{"compound": "Sc2AsTe", "space_group": "R-3m", "method": "GGA-PBEsol", "intrinsic resistivity at 300 K [μΩ·cm]": 22.4}
{"compound": "Mg4ScAg", "space_group": "P4/mmm", "method": "MACE-MPA-0 (machine-learned potential)", "bulk elastic modulus [GPa]": 47}
{"compound": "Ti5ZnAl4", "space_group": "P4/mmm", "method": "r²SCAN", "lattice parameter along the a axis [angstrom]": 2.805, "unit-cell edge length c [angstrom]": 20.18, "crystal density [g/cm^3]": 4.316, "average distance from each atom to its closest neighbor [angstrom]": 2.798}
{"compound": "Cd2HgZnSe4", "space_group": "Pmm2", "method": "OFR2", "conduction-band effective mass [mₑ]": 0.05}
{"compound": "Mg5Y3", "space_group": "I4/mmm", "method": "r²SCAN", "crystal density [g/cm^3]": 3.075, "average distance from each atom to its closest neighbor [angstrom]": 3.196, "lattice parameter along the a axis [angstrom]": 5.236, "unit-cell edge length c [angstrom]": 15.29, "mean first-shell distance at the Y site [angstrom]": 3.425}
{"compound": "SnTe2", "space_group": "P63/mmc", "system": "on the lattice of TiTe2", "method": "rVV10", "mean density of states in a window of roughly ±0.2 eV centred on EF [states/eV per atom]": 0.732}
{"compound": "WTiRh6", "space_group": "P-6m2", "method": "GGA-PBEsol", "intrinsic resistivity at 300 K [μΩ·cm]": 12.7}
{"compound": "Sr2Sc2O5", "space_group": "C2/m", "method": "optB88-vdW", "remark": "doubtful: it includes the strain energy of another functional's geometry", "formation energy from the elements [eV atom⁻¹]": -3.49}
{"compound": "RuRh3", "space_group": "P4/mmm", "method": "GGA-PBEsol", "elastic modulus C13 [GPa]": 210.0, "elastic modulus C33 [GPa]": 500.4, "elastic modulus C44 [GPa]": 224.4, "direction-averaged Drude plasma frequency [eV]": 8.935, "Drude plasma frequency for light polarized in the basal plane [eV]": 9.175, "unscreened plasma frequency along c [eV]": 8.435}
{"compound": "Na2ZnSnSe4", "space_group": "I-42m", "method": "r²SCAN", "remark": "doubtful", "static dielectric constant": 7.7}
{"compound": "La6N4TeS", "space_group": "C2/m", "method": "HISS", "theoretical band gap [eV]": 0.00}
{"compound": "Zr2VC3", "space_group": "P4/mmm", "method": "GGA-PBEsol", "theoretical band gap [eV]": 0.00}
{"compound": "SnPb3SSe3", "space_group": "R3m", "method": "LDA", "atomic volume [Å3/atom]": 26.1}
{"compound": "calcium metavanadate", "space_group": "C2/m", "method": "PBEsol+U+D3(BJ)-ATM", "theoretical direct gap Eg,dir [eV]": 3.104}
{"compound": "Rb2PdAsP", "space_group": "P21/m", "system": "+1.2% biaxial strain in the (001) plane", "method": "r²SCAN", "longest P–X distance (X = first-shell neighbor) [angstrom]": 2.404, "strain perpendicular to the (001) plane [%]": -1.262}
{"compound": "Rb2HfBr4I2", "space_group": "C2/m", "system": "uniaxial strain ε = -2.4% along [010]", "method": "r²SCAN", "theoretical band gap [eV]": 3.22}
{"compound": "Na2YBiTe3Se", "space_group": "Pm", "system": "+2% biaxial strain parallel to (010)", "method": "r²SCAN", "atomic volume [Å3/atom]": 31.9}
{"compound": "Sr2Cu2GeSi", "space_group": "P4mm", "method": "revTPSS", "mean density of states in a window of roughly ±0.2 eV centred on EF [states/eV per atom]": 0.486}
{"compound": "HgPbS2", "space_group": "P-4m2", "system": "external pressure of 1 GPa", "method": "PET-OMAD-S (machine-learned potential)", "atomic volume [Å3/atom]": 29.1}
{"compound": "NaGaS2", "space_group": "P-3m1", "system": "lattice fixed to that of NaInS2", "method": "r²SCAN", "average distance from each atom to its closest neighbor [angstrom]": 2.673, "mean bond length between the Ga site and its 6 nearest neighbours [angstrom]": 2.565}
{"compound": "RbY2TlSe4", "space_group": "P-6m2", "method": "GGA-PBEsol", "conduction-band effective mass [mₑ]": 0.65}
{"compound": "PdAuSn4", "space_group": "P4/mmm", "method": "r²SCAN", "mean density of states in a window of roughly ±0.2 eV centred on EF [states/eV per atom]": 0.404, "direction-averaged Drude plasma frequency [eV]": 6.641, "Drude plasma frequency for light polarized in the basal plane [eV]": 6.539, "unscreened plasma frequency along c [eV]": 6.839, "⟨ρλ⟩ (orientational average) [10⁻¹⁶ Ω m²]": 11.65, "basal-plane ρλ [10⁻¹⁶ Ω m²]": 11.83}
{"compound": "Rb2Ag2TiSe4", "space_group": "C222", "method": "HISS", "theoretical band gap [eV]": 2.38}
{"compound": "Li2AgBiBr6", "space_group": "R3", "system": "+2% biaxial strain parallel to (0001)", "method": "GGA-PBEsol", "lowest Γ-point phonon frequency excluding acoustic modes (imaginary reported as negative) [cm-1]": 38.56, "direction-averaged optical dielectric constant": 5.034, "isotropically averaged refractive index n(λ → ∞)": 2.244, "birefringence (ne − no)": -0.004}